thiospinel CoNi2S4, -1.2% biaxial strain in the (001) plane / PET-OMAD-S (machine-learned potential) / E_strain: 4.202 meV per atom / mean biaxial stress (tension positive): -3.762 GPa
InGaAlSb3 [P3m1, trigonal], +2.25% uniaxial strain along [1-100], other dimensions held / r2SCAN / E_strain: 4.408 meV per atom / uniaxial stress (+ tensile, − compressive): 1.977 GPa
ordered W0.75Mo0.25Se2 [P-6m2, hexagonal], +0.75% uniaxial strain along [1-100] / GFN1-xTB (tight binding) / E_strain: 0.531 meV per atom / uniaxial stress (+ tensile, − compressive): 1.175 GPa
BaAg2S2 [P-3m1, trigonal], +1.5% biaxial strain in the (10-10) plane / MACE-MPA-0 (machine-learned potential) / E_strain: 3.059 meV per atom / mean biaxial stress (tension positive): 1.304 GPa